Simulation summary

## methylated amorphous SiO2 (a model of SiOCH), with 2.8 Si-CH3 and 1.4 OH per nm², carrying the product of O-H* + CoCp(CO)2 → O-Co(CO)2* + CpH, H2 adsorbed, supercell area 1.45 nm², p_gas = 10 Pa
transition-state theory on HSE06-D3(BJ)//r2SCAN+rVV10 results
remark: not checked against measurements; a structure isn't fully relaxed; one patch of a glass that a learned potential made; the slab may have a lower form
base-10 logarithm of the equilibrium fractional coverage of the intact adsorbate at 250 °C, without reactions: -8.6

## bare TiN(100), reaction Mo(CO)6 → Mo(CO)5* + CO* at a full inhibitor layer of trimethoxy(propyl)silane (bound by Si(nPr)(OMe)3 → SiC5H13O2* + CH3O*; 1.7 per nm²), 1.78 nm² cell
optB88-vdW//r2SCAN+rVV10 results
remark: not checked against measurements; an unconfirmed saddle
ETS relative to the separated reactants: 0.11 eV
barrier height measured from the adsorbed state: 0.81 eV
inhibitor-induced shift in transition-state energy (inhibited minus uninhibited surface, each at its best site): 0.93 eV

## amorphous HfO2 with 6.7 OH per nm², reaction O-H* + MoCl5 → O-MoCl4* + HCl at a full inhibitor layer of bis(dimethylamino)dimethylsilane (bound by SiMe2(NMe2)2 + H* → SiC4H12N* + C2H7N; 1.7 per nm²), less one molecule per cell,, 1.19 nm² cell
r2SCAN+rVV10 results
remark: not checked against measurements; an unconfirmed saddle; one patch of a glass that a learned potential made
ETS relative to the separated reactants: -1.47 eV
inhibitor-induced shift in transition-state energy (inhibited minus uninhibited surface, each at its best site): 0.47 eV